Rb$_2$SrBeI$_6$ [C2/c, No. 15] was studied in HSE, where its calculated least direct gap equals 4.81 eV. Within r²SCAN, LiSiON [P3m1, No. 156] is found to have a volume of 9.5 Å³ per atom. Within r2SCAN+rVV10, BaAgSF [P4/nmm, No. 129] is found to have a volume of 20.7 Å³ per atom. Within GGA-PBEsol, MoCoNi$_2$ [I4/mmm, No. 139] is found to have a resistivity at 300 K of 23.7 μΩ cm. Within r2SCAN+rVV10, K$_2$PdAs$_2$ [Cmcm, No. 63] is found to have a lowest optical vibration of 46 cm⁻¹ and a highest vibration at Γ, with the longitudinal shift of 291 cm⁻¹. KBi [P2$_1$2$_1$2$_1$, No. 19] (temperature: 300) was studied in r2SCAN+rVV10, where its lattice thermal conductivity in its best direction at 300 K by the Boltzmann equation in r2SCAN equals 0.52 W/(m K), its mean lattice thermal conductivity with one isotope of each element at 300 K by the Boltzmann equation in r2SCAN equals 0.34 W/(m K), its mean width of the phonons, as a share of their frequency, in r2SCAN with dispersion forces at 300 K equals 5.4 %, its share of the lattice thermal conductivity that is tunnelling between modes in r2SCAN with dispersion forces at 300 K equals 25 %, its share of the heat-carrying phonons' scattering that is by four-phonon collisions at 300 K by the Boltzmann equation in r2SCAN equals 14 % and its free path beyond which half of the heat is carried at 300 K by the Boltzmann equation in r2SCAN equals 7.2 nm. Within DD-RSH-CAM with spin-orbit coupling, LaZnPO [R$\bar{3}$m, No. 166] is found to have a calculated excess of the least direct gap over the band gap by DD-RSH-CAM of 0.02 eV. Within r²SCAN, Li$_2$IrF [R$\bar{3}$m, No. 166] is found to have a density of 8.48 g/cm³ and a states at Fermi level of 0.33 per eV per atom.